Computed values

Y2O2(O2) in C2/m | r2SCANh | net magnetic moment: 0.00 μB per atom
SrNiAl$_4$ in Pmma | phonons alone in r2SCAN, at 300 K | mean free path of electrons at 300 K in r2SCAN, with any correction for spin-orbit coupling: 13.7 nm | phonon-limited resistivity at 300 K in r2SCAN, with any correction for spin-orbit coupling: 25.40 μΩ cm
AgHg$_2$GaTe$_4$ in I$\bar{4}$2m | r2SCAN+rVV10 | formation energy: -0.23 eV per atom
rock-salt CaO in Fm-3m | r2SCAN meta-GGA | bulk modulus: 117 GPa [experiment: bulk modulus 113 GPa (lime, 298 K)]
PtAg$_3$ in Pm$\bar{3}$m | DFT (PBEsol) | resistivity at 300 K of a square wire 8 nm wide, with spin-orbit coupling: 15.4 μΩ cm
CsRh$_2$As$_2$ in I4/mmm | r2SCAN+rVV10 | net magnetic moment: 0.00 μB per atom
Y$_3$Se$_2$S$_2$ in C2/m | r2SCAN, harmonic | lowest optical phonon at Γ (negative if imaginary) by r2SCAN: 89 cm⁻¹ | highest phonon at Γ without the LO shift by r2SCAN: 295 cm⁻¹ | lowest phonon among the waves that double the cell (negative if imaginary) by r2SCAN: 41 cm⁻¹ | most imaginary phonon (negative, or 0 if there is none) by r2SCAN: 0 cm⁻¹ | top of the phonon spectrum by r2SCAN: 295 cm⁻¹ | mean phonon frequency by r2SCAN: 171 cm⁻¹
HgBeS2 in I-42d | r2SCAN meta-GGA | volume: 19.2 Å³ per atom
Mn$_5$Co$_3$ in Cmmm | DFT (PBEsol) | mean spin polarisation of a current that phonons alone scatter: -23 % | largest spin polarisation along any direction of a current that phonons alone scatter: 38 % | size of the mean spin polarisation of a current that phonons alone scatter: 23 % | phonon-limited resistivity at 300 K along the best direction: 15.62 μΩ cm
Y$_2$N in R$\bar{3}$m | r2SCAN meta-GGA | largest atomic moment: 0.13 μB | magnetisation: 0.00 T | size of the spin polarisation at Fermi level: 0.00 % | lead of parallel spins over the best other order: -14 meV per magnetic atom
Sc$_3$TlO in Pm$\bar{3}$m | Ziman's formula (on r2SCAN's electron-phonon coupling, with PBEsol's spin-orbit correction) | rise of the phonon-limited resistivity with temperature at 300 K in r2SCAN, with any correction for spin-orbit coupling: 0.393 % per K
AsClF2 in Ama2 | HSEsol | volume: 25.4 Å³ per atom
Al$_6$C$_3$N$_2$ in R$\bar{3}$m | Boltzmann equation in the hybrid HSE06 | share of the lattice thermal conductivity that is tunnelling between modes at 300 K by the Boltzmann equation in HSE06: 1.12 % | ratio of the best direction's lattice thermal conductivity to the worst's at 300 K by the Boltzmann equation in HSE06: 1.57 | lattice thermal conductivity in its worst direction at 300 K by the Boltzmann equation in HSE06: 29.69 W/(m K) | mean width of the phonons, as a share of their frequency, at 300 K by the Boltzmann equation in HSE06: 0.75 % | mean lattice thermal conductivity at 300 K by the Boltzmann equation in HSE06: 40.89 W/(m K) | mean lattice thermal conductivity in HSE06 at 300 K in grains of 20 nm: 12.5 W/(m K)
YPdZn in P$\bar{6}$2m | r2SCAN meta-GGA | density: 7.40 g/cm³ | energy above competing phases: 13 meV/atom | cohesive energy: 3.99 eV/atom | states at Fermi level: 0.73 per eV per atom
CdSnGeAsP in P1 | HSEsol | formation energy: -0.04 eV per atom
Y3GaSe2 in C2/m, temperature: 300, grain: 20, mass of: Se, mass: 27.0 | Boltzmann equation in r2SCAN, with Se's mass set to 27 (remark: without scattering by electrons; metallic, and in good metals electrons carry most of the heat; the lattice part leaves out scattering by electrons, so may be too high) | mean lattice thermal conductivity at 300 K by the Boltzmann equation in r2SCAN, with one element's mass changed: 8.31 W/(m K) | lattice thermal conductivity in its best direction at 300 K by the Boltzmann equation in r2SCAN, with one element's mass changed: 9.15 W/(m K) | lattice thermal conductivity in its worst direction at 300 K by the Boltzmann equation in r2SCAN, with one element's mass changed: 7.69 W/(m K) | ratio of the best direction's lattice thermal conductivity to the worst's at 300 K by the Boltzmann equation in r2SCAN, with one element's mass changed: 1.19 | mean lattice thermal conductivity with one isotope of each element at 300 K by the Boltzmann equation in r2SCAN, with one element's mass changed: 8.37 W/(m K) | lattice thermal conductivity along a at 300 K by the Boltzmann equation in r2SCAN, with one element's mass changed: 9.03 W/(m K)